{"compound": "In4SbTe3", "space_group": "#139", "method": "Meep, on r2SCAN+rVV10", "wire-grid extinction ratio (ER) at λ = 248 nm [dB]": 21.2, "TM transmittance of the wire-grid polarizer at 248 nm [%]": 47}
{"compound": "HoMn6Sn6 intermetallic", "space_group": "#191", "method": "Meep, on r2SCAN", "wire-grid extinction ratio (ER) at λ = 248 nm [dB]": 28.3, "TM transmittance of the wire-grid polarizer at 248 nm [%]": 49}
{"compound": "gadolinium molybdenum oxide Gd2Mo4O15", "space_group": "#2", "method": "Meep, on r2SCAN with the gap of HSE06", "wire-grid extinction ratio (ER) at λ = 248 nm [dB]": 8.2, "TM transmittance of the wire-grid polarizer at 248 nm [%]": 75}
{"compound": "MnSc2S4", "space_group": "Fd-3m", "method": "Meep, on r2SCAN with the gap of HSE06", "wire-grid extinction ratio (ER) at λ = 248 nm [dB]": 24.7, "TM transmittance of the wire-grid polarizer at 248 nm [%]": 49}
{"compound": "Ti3Al intermetallic", "space_group": "#194", "method": "Meep, on r2SCAN", "wire-grid extinction ratio (ER) at λ = 248 nm [dB]": 22.5, "TM transmittance of the wire-grid polarizer at 248 nm [%]": 44}
{"compound": "BiSb7Te12", "space_group": "C2/m", "method": "Meep, on r2SCAN+rVV10 with the gap of HSE06", "wire-grid extinction ratio (ER) at λ = 248 nm [dB]": 12.0, "TM transmittance of the wire-grid polarizer at 248 nm [%]": 41}